Calculations on EtI adsorbed on bare TiN(100) (associative (non-dissociative) adsorption at 0.86 nm⁻²) with vdW-DF2 yield a shortest bond from adsorbate I to surface Ti of 3.26 Å.
Calculations on SiHI3 adsorbed on Si-terminated TiSi(210) (axes b < c < a) with rev-vdW-DF2 (remark: an adsorbate has partly split; some starts fell apart, so it may be short-lived) yield a shortest bond from adsorbate I to surface Ti of 2.86 Å, a shortest bond from adsorbate Si to surface Ti of 2.63 Å, a shortest bond from adsorbate Si to surface Si of 2.81 Å, a longest I-Si bond length within the adsorbate of 3.01 Å and a Si-H bond length within the adsorbate of 1.50 Å.
With rev-vdW-DF2, we obtain for SiI3CH3 adsorbed on Si-terminated C54-TiSi2(111) a shortest bond from adsorbate I to surface Ti of 3.17 Å, a C-H bond length within the adsorbate of 1.10 Å, a C-Si bond length within the adsorbate of 1.87 Å and a longest Si-I bond length within the adsorbate of 2.53 Å.